Simulation summary

Mg3PoO6 [R-3] was studied in r2SCAN + SOC, where its energy separation of the spin-split valence bands equals 0.00 meV, its valence-band linear Rashba/Dresselhaus spin-splitting coefficient equals 0.00 eV Å, its conduction-band spin splitting Δc equals 0.00 meV and its SOC-induced spin-splitting parameter α (conduction band) equals 0.00 eV Å.
Within r2SCAN + SOC, YNbO8Se2 [Cmce] is found to have an energy separation of the spin-split valence bands of 0.00 meV, a valence-band linear Rashba/Dresselhaus spin-splitting coefficient of 0.00 eV Å, a conduction-band spin splitting Δc of 0.00 meV and a SOC-induced spin-splitting parameter α (conduction band) of 0.00 eV Å.
CsNaPbO3 [Cmcm] was studied in r2SCAN + SOC, where its energy separation of the spin-split valence bands equals 0.00 meV, its valence-band linear Rashba/Dresselhaus spin-splitting coefficient equals 0.00 eV Å, its conduction-band spin splitting Δc equals 0.00 meV and its SOC-induced spin-splitting parameter α (conduction band) equals 0.00 eV Å.
Within r2SCAN + SOC, ScH2Br [R-3m] is found to have an energy separation of the spin-split valence bands of 0.00 meV, a valence-band linear Rashba/Dresselhaus spin-splitting coefficient of 0.00 eV Å, a conduction-band spin splitting Δc of 0.00 meV and a SOC-induced spin-splitting parameter α (conduction band) of 0.00 eV Å.
O3-CoNaO2 was studied in r2SCAN + SOC, where its energy separation of the spin-split valence bands equals 0.00 meV, its valence-band linear Rashba/Dresselhaus spin-splitting coefficient equals 0.00 eV Å, its conduction-band spin splitting Δc equals 0.00 meV and its SOC-induced spin-splitting parameter α (conduction band) equals 0.00 eV Å.
Within r2SCAN + SOC, BiAgKRb [Amm2] is found to have an energy separation of the spin-split valence bands of 28 meV, a conduction-band spin splitting Δc of 0.00 meV and a SOC-induced spin-splitting parameter α (conduction band) of 0.11 eV Å.
NaInAs2O7 [C2/c] was studied in r2SCAN + SOC, where its energy separation of the spin-split valence bands equals 0.00 meV, its valence-band linear Rashba/Dresselhaus spin-splitting coefficient equals 0.00 eV Å, its conduction-band spin splitting Δc equals 0.00 meV and its SOC-induced spin-splitting parameter α (conduction band) equals 0.00 eV Å.
InBiBa2O6 [Fm-3m] was studied in r2SCAN + SOC, where its energy separation of the spin-split valence bands equals 0.00 meV, its valence-band linear Rashba/Dresselhaus spin-splitting coefficient equals 0.00 eV Å, its conduction-band spin splitting Δc equals 0.00 meV and its SOC-induced spin-splitting parameter α (conduction band) equals 0.00 eV Å.
WBa4N4Cl2 [P2_1/m] was studied in r2SCAN + SOC, where its energy separation of the spin-split valence bands equals 0.00 meV, its valence-band linear Rashba/Dresselhaus spin-splitting coefficient equals 0.00 eV Å, its conduction-band spin splitting Δc equals 0.00 meV and its SOC-induced spin-splitting parameter α (conduction band) equals 0.00 eV Å.
PbSe [Cm] was studied in r2SCAN + SOC, where its energy separation of the spin-split valence bands equals 32 meV, its conduction-band spin splitting Δc equals 150 meV and its SOC-induced spin-splitting parameter α (conduction band) equals 2.0 eV Å.
Sc2SrTe4 [Pnma] was studied in r2SCAN + SOC, where its energy separation of the spin-split valence bands equals 0.00 meV, its valence-band linear Rashba/Dresselhaus spin-splitting coefficient equals 0.00 eV Å, its conduction-band spin splitting Δc equals 0.00 meV and its SOC-induced spin-splitting parameter α (conduction band) equals 0.00 eV Å.
C12H10N4O3 [P-1] was studied in r2SCAN + SOC, where its energy separation of the spin-split valence bands equals 0.00 meV, its valence-band linear Rashba/Dresselhaus spin-splitting coefficient equals 0.00 eV Å, its conduction-band spin splitting Δc equals 0.00 meV and its SOC-induced spin-splitting parameter α (conduction band) equals 0.00 eV Å.
MgAs2S4 [C2/m] was studied in r2SCAN + SOC, where its energy separation of the spin-split valence bands equals 0.00 meV, its valence-band linear Rashba/Dresselhaus spin-splitting coefficient equals 0.00 eV Å, its conduction-band spin splitting Δc equals 0.00 meV and its SOC-induced spin-splitting parameter α (conduction band) equals 0.00 eV Å.
Within r2SCAN + SOC, Sn4SrSe6 [P1] is found to have an energy separation of the spin-split valence bands of 15 meV, a valence-band linear Rashba/Dresselhaus spin-splitting coefficient of 0.23 eV Å, a conduction-band spin splitting Δc of 8 meV and a SOC-induced spin-splitting parameter α (conduction band) of 0.14 eV Å.
KLiCa2Cl6 [R3] was studied in r2SCAN + SOC, where its energy separation of the spin-split valence bands equals 46 meV and its conduction-band spin splitting Δc equals 0.00 meV.
Cs2Rb2HgP2 [R-3m] was studied in r2SCAN + SOC, where its energy separation of the spin-split valence bands equals 0.00 meV, its valence-band linear Rashba/Dresselhaus spin-splitting coefficient equals 0.00 eV Å, its conduction-band spin splitting Δc equals 0.00 meV and its SOC-induced spin-splitting parameter α (conduction band) equals 0.00 eV Å.